Task: estimate the DFT-LDA result for CaMn2SbBi [P3m1] (+1.6% uniaxial strain along [11-20]).
Answer: volume per atom 23.5 Å3/atom

Q: What does PET-OMat-S (machine-learned potential) give for IrNi2Si6 [Immm]?
A: The volume per atom is 14.0 Å3/atom.